reduced-density amorphous InGaZnO₄ (ρ = 4.75 g cm⁻³), O atom (bonded to 2 In and 1 Ga; 3.61 Å from the defect) at an O vacancy holding one H (charge +1; as H on metal; the missing O was bonded to 2 In and 1 Zn; nearest metals In at 1.7 Å, In at 2.4 Å, Ga at 3.1 Å, Zn at 3.3 Å and In at 3.6 Å)
functional: r2SCAN
remark: not checked against measurements; a learned potential made the glass; without the cell's charged background, about 0.2 eV higher per unit of positive charge; with the core hole its sign may differ
initial-state ΔBE(O 1s) vs. the O mean in the defect-free film: -0.06 eV
initial-state ΔBE(O 1s) vs. the same atom without the defect: -0.56 eV